{"formula": "monoclinic ZrO2", "sg": "P21/c", "case": "Nb on Zr's site next to Y on Zr's site, charge -1, spin 1/2, about C1 symmetry, nucleus: Zr with 7 O at 2.05 to 2.28 Å, 3.42 Å from the atom with the most spin", "xc": "r²SCAN on HSE06 geometries", "remark": "hardly checked against measurements for such a metal; the isotropic part lacks core polarization; in a test radical the isotropic part was over 25% off the all-electron value", "Zr-91 spin-dipolar hyperfine constant A_dip (A∥ = A_iso + 2A_dip) [MHz]": -0.44}